Simulation summary

* α-Al2O3, Ca_Al-V_Al pair, charge -3, spin 1/2, about C1 symmetry, nucleus: Ca with 6 O at 2.07 to 2.35 Å, part of the defect, 2.07 Å from the atom with the most spin: DD-PBE0 on HSE06 geometries (remark: the isotropic part lacks core polarization) isotropic hyperfine coupling constant a_iso of ⁴³Ca -17.4 MHz, anisotropic ⁴³Ca hyperfine constant b (A∥ = a + 2b) -4.17 MHz
* β-Ga2O3 (space group C2/m), Ca on Ga's site next to Hf on Ga's site, charge +1, spin 1/2, on the Ga site with 6 O at a mean 2.00 Å and the Ga site with 6 O at a mean 2.00 Å, about C1 symmetry, nucleus: Ca with 6 O at 2.15 to 2.31 Å, part of the defect, 2.29 Å from the atom with the most spin: HSE06 hybrid DFT (remark: the isotropic part lacks core polarization) isotropic hyperfine coupling constant a_iso of ⁴³Ca 2.31 MHz, anisotropic ⁴³Ca hyperfine constant b (A∥ = a + 2b) -0.43 MHz
* wurtzite GaN (space group P63mc), Ca on Ga's site next to F on N's site, charge 0, spin 1/2, about C1 symmetry, nucleus: Ca with 1 F at 2.18 Å and 3 N at 2.21 to 2.24 Å, part of the defect, 3.12 Å from the atom with the most spin: r²SCAN on HSE06 geometries (remark: this charge is never the stable one; the isotropic part lacks core polarization) isotropic hyperfine coupling constant a_iso of ⁴³Ca -22.1 MHz, anisotropic ⁴³Ca hyperfine constant b (A∥ = a + 2b) -3.20 MHz
* wurtzite AlN, Ca_Al-Si_Al pair, charge +1, spin 1/2, about C1 symmetry, nucleus: Ca with 5 N at 2.17 to 2.88 Å, part of the defect, 2.22 Å from the atom with the most spin: DD-PBE0 on HSE06 geometries (remark: the isotropic part lacks core polarization) isotropic hyperfine coupling constant a_iso of ⁴³Ca -17.1 MHz, anisotropic ⁴³Ca hyperfine constant b (A∥ = a + 2b) -8.16 MHz